We ran r2SCAN+U on CoFe(PO₄)₂ [P2₁/m] and found that its d_NN(P–O) is 1.51 Å, its d_NN(Co–O) is 1.85 Å and its d_NN(Fe–O) is 1.92 Å.

When Ba₂MnHfO₆ [Fm3̄m] is calculated with HSE06, the magnitude of the largest Mn magnetic moment within atomic spheres is 2.67 Bohr magnetons.

We ran r2SCAN on Ru₂CrAl [P4/mmm] and found that its G is 144 GPa, its Young modulus is 359 GPa, its Poisson's ratio ν is 0.25, its mass density is 8.91 g/cm^3, its incompressibility K is 235 GPa and its universal anisotropy index A^U is 0.07.

When GdPt₂Ge₂ [P4/nmm] is calculated with r2SCAN, the resistivity × MFP, worst axis is 28.5 ×10⁻¹⁶ Ω m².